* zirconium silicide Zr2Si (space group I4/mcm), substitutional Li impurity at the Si site (Li(Si)), 1/8 substitution: BEEF-vdW density of states within about 0.4 eV of the Fermi level 0.761 states/eV per atom
* chromium nitride Cr8N (space group P42/mnm), neutral N on the Cr site (N(Cr)) (8-fold site), 36-atom host supercell: SCAN+rVV10 (remark: doubtful: the cells may be in different spin or electronic states, so their differences needn't come from the stated change) density of states within about 0.4 eV of the Fermi level 0.401 states/eV per atom